First-principles data

interstitial O in amorphous InGaZnO4, at a site where it rests at charge 0 as a peroxide ion, with O bonded to Ga at 1.84 Å, In at 2.18 Å, and O bonded to Zn at 1.98 Å, Zn at 2.02 Å / HISS (remark: a learned potential made the glass; not checked against measurements, and a related check on crystals missed; a single hole may be bound too weakly; one site in one model) / effective electron correlation energy (U): -0.87 eV
V_O near the SiO2/4H-SiC(1-100) interface, 4.6 Å into the amorphous SiO2 from interface 2, at a site bonded to 2 Si / r²SCAN (remark: one site in one model; the same calculation in HSE06 missed its lab check) / Hubbard U of the defect level, U_eff, with q = 0 as the middle charge state: 1.13 eV / Hubbard U of the defect level, U_eff, with q = -1 as the middle charge state: 0.54 eV